DFT results

We ran full matrix elements in PBEsol, on HSE06's bands on boron monoarsenide (P42/mnm, tetragonal) (carriers: holes) and found that its hole mobility μ_h (full matrix elements) is 4300 cm²/(V s). When niobium diarsenide(10-1) surface (C2/m, monoclinic) is calculated with r²SCAN, the surface formation energy is 1.06 J m⁻².